DFT results

We ran ωB97X-D3(BJ) on the transition state of the gas-phase oxidative addition Ru(Me-amd)2(CO) + N2H4 → Ru(Me-amd)2(NH2)2(CO) (singlet path; Me-amd: N,N'-dimethylacetamidinate) (remark: spin-contaminated) and found that its d(N–N) of the breaking bond is 1.97 Å, its Mayer bond order of the breaking N-N bond is 0.53, its length of the shorter forming Ru–N bond is 2.14 Å, its Mayer bond order of the shorter incipient Ru-N bond is 0.56, its Ru-N distance of the longer forming bond is 2.41 Å and its ruthenium–nitrogen Mayer bond order, longer forming bond is 0.45. We ran HSE06 ΔSCF on r2SCAN geometries on a substitutional Si dopant adjacent to a substitutional Si dopant in diamond-cubic Ge (space group Fd-3m) (at the measured lattice, charge 0, atom: Si with 1 Si at 2.37 Å and 3 Ge at 2.41 Å, part of the defect) (remark: such values missed their lab check; one k-point can split like atoms by about 0.3 eV; the frozen core may make Si's shifts 10 to 20% too large) and found that its Si 2p XPS chemical shift vs. Si on the Ge site (q = 0) is -0.01 eV. We ran rev-vdW-DF2 on WOF4* → WOF3* + F* on the Si-terminated tetragonal WSi2(112) surface with 4.8 CH3/nm² preadsorbed (A = 1.24 nm²) (remark: this method missed its lab check on clean surfaces' barriers; the layer rearranges into a higher form than its reference, and a lower one may exist; it binds differently on the clean surface; the clean surface's value is doubtful) and found that its ΔΔE_TS (covered − clean, each vs. gas phase) is 1.43 eV. We ran transition-state theory on HSE06-D3(BJ)//r2SCAN+rVV10 with a ωB97M-V cluster correction on the reaction O-AlMe2* + H2 → O-AlHMe* + CH4 (co-reactant's ligand exchange; following O-H* + AlMe3 → O-AlMe2* + CH4; the grafted Al is bonded to one O and one OH of the surface) on α-cristobalite SiO2(101) slab with 4.9 single Si–OH groups per square nanometer of surface (simulation cell of area 1.63 nm²) (remark: r2SCAN+rVV10 missed its lab check on barriers) and found that its log10 of the reaction rate per free site (s⁻¹) from the gas phase at 1 Torr and 100 °C is -20.5, its log10 of the reaction rate per free site (s⁻¹) from the gas phase at 1 Torr and 200 °C is -15.1, its log10 of the reaction rate per free site (s⁻¹) from the gas phase at 1 Torr and 300 °C is -11.6 and its log10 of the reaction rate per free site (s⁻¹) from the gas phase at 1 Torr and 400 °C is -9.2. We ran r2SCAN-D4/SMD//B3LYP-D4 on the aqueous reaction H3PO4 + Al(OH)2(NHAlF2(H2O))(H2O) → P(O)(OH)2(OAlF2(H2O)) + Al(OH)2(NH2)(H2O) (non-ionized species at 1 mol·L⁻¹ in pure water, solvent not modeled explicitly) (remark: checked against only a few measurements) and found that its ΔG at 25 °C is -62.2 kJ mol⁻¹. When an In atom (bonded to 6 O at 2.08 to 2.26 Å) in amorphous In-Ga-Zn oxide (In:Ga:Zn = 10:1:1) (defect-free, quenched sample 5) is calculated with r2SCAN (remark: such values missed their lab check, which had only other elements; a learned potential made the glass), the nuclear quadrupole interaction constant C_Q(¹¹⁵In) is -185 MHz and the asymmetry parameter of the nuclear quadrupole interaction is 0.45. We ran HSE06 on substrate-free 1L 2H-WTe2 with one F adatom (remark: not checked against measurements) and found that its binding energy of the free neutral atom to the sheet (positive if bound) is 1.85 eV. We ran HSE06 on r2SCAN geometries on SiGe (F-43m) with O on 6.25% of the Si sites (1.5×10²¹ cm⁻³) (ordered alloy, periodic array of neutral dopants, at the undoped r2SCAN lattice, site symmetry mm2, no spin-orbit coupling) (remark: not checked against measurements; the host is distorted throughout the cell; another form is close in energy, and other methods may prefer it; other states lie between the host-like edges) and found that its calculated bandgap shift upon doping, measured between the host-like band edges is 0.502 eV and its calculated energy gap between the highest occupied and lowest unoccupied bands of the doped cell on the k-point mesh is 0.538 eV. We ran r2SCAN ΔSCF on r2SCAN+rVV10 geometries on a C atom (bonded to 2 H, C and S) of intact adsorbed EtSH on clean In2O3(111) (bixbyite, space group Ia-3) (coverage = 0.56/nm2) (remark: not checked against measurements; at best metastable, as a reacted form is lower) and found that its C 1s chemical shift relative to C bonded to 2 H, C and S in gas-phase ethyl mercaptan is -0.27 eV, its initial-state part of the C 1s shift (relative to C bonded to 2 H, C and S in gaseous EtSH) is 1.25 eV and its final-state (screening) part of the C 1s shift (relative to C bonded to 2 H, C and S in gaseous EtSH) is -1.52 eV. When Hf incorporated on the Zr sublattice adjacent to Si incorporated on the Zr sublattice in monoclinic ZrO2 (charge -1, spin 1/2, about C1 symmetry, nucleus: O with 1 Si at 1.69 Å and 2 Zr at 2.15 Å, 1.69 Å from the atom with the most spin) is calculated with r2SCAN on HSE06 geometries, the quadrupolar coupling constant χ of oxygen-17 is 2.19 MHz and the local spin population from Voronoi analysis is 0.045 electrons. When a free pair of neutral technetium and rhenium atoms (lowest-lying state found, central collision (b = 0), energy in the centre-of-mass frame) is calculated with scalar-relativistic r2SCAN (remark: not checked against measurements), the minimum internuclear distance at a collision energy of 300 eV is 0.943 Å, the minimum internuclear distance at a collision energy of 1000 eV is 0.717 Å and the minimum internuclear distance at a collision energy of 3000 eV is 0.528 Å. We ran r2SCAN on a single interstitial Co atom in a-Y2Si2O7 (q = +2 e, Fermi level in mid-gap, arithmetic mean over the global-minimum sites of the cells) (remark: not checked against measurements; a learned potential made the glass) and found that its solution energy with bulk cobalt as the reference state is 1.30 eV and its dissolution energy with respect to a free Co atom is -3.33 eV.